Calculated properties

A Ga atom (bonded to 5 O; 2.58 Å from the defect) at interstitial H (charge -1; as a hydroxyl; nearest metals Ga at 2.4 Å, Ga at 2.6 Å, In at 2.6 Å, Ga at 2.7 Å and In at 3.0 Å) in a-InGaO (In:Ga = 1:2) was studied in r²SCAN (remark: such values missed their lab check; a learned potential made the glass; metals trap two of the electrons, and in HSE06 such forms are almost never as stable as charge +1), where its quadrupole coupling C_Q of ⁷¹Ga equals 24.2 MHz and its field-gradient asymmetry η equals 0.53. A Ga atom (bonded to 4 O; 3.23 Å from the defect) at an O vacancy (charge +2; the missing O was bonded to 2 Ga and 2 Zn; nearest metals Ga at 2.2 Å, Zn at 2.4 Å, Ga at 2.4 Å, Zn at 2.7 Å and Zn at 2.8 Å) in amorphous Ga-Zn oxide (Ga:Zn = 2:1) was studied in LAK on r2SCAN geometries (remark: such values missed their lab check; a learned potential made the glass), where its quadrupole coupling C_Q of ⁷¹Ga equals 16.9 MHz. A Ga atom (bonded to 3 O and 1 H; to 4 O without the defect; 1.73 Å from the defect) at an O vacancy holding one H (charge +1; as H on metal; the missing O was bonded to 3 Ga; nearest metals Ga at 1.6 Å, Ga at 1.9 Å, Ga at 3.0 Å, Ga at 3.2 Å and Ga at 3.6 Å) in a-GaZnO (Ga:Zn = 5:1) was studied in HSE06 on r2SCAN geometries (remark: such values missed their lab check; a learned potential made the glass; includes a lasting rearrangement of the glass), where its quadrupole coupling C_Q of ⁷¹Ga equals -33.8 MHz. Within HSE06 on r2SCAN geometries, a Ga atom (bonded to 4 O; 2.06 Å from the defect) at an O vacancy holding one H (charge +1; as H on metal; the missing O was bonded to 1 In and 2 Ga; nearest metals Ga at 1.9 Å, Ga at 2.1 Å, In at 2.2 Å, Ga at 3.6 Å and Ga at 3.6 Å) in a-InGaO (In:Ga = 1:5) (remark: such values missed their lab check; a learned potential made the glass; the sign means little, as η is near 1) is found to have a quadrupole coupling C_Q of ⁷¹Ga of -24.4 MHz.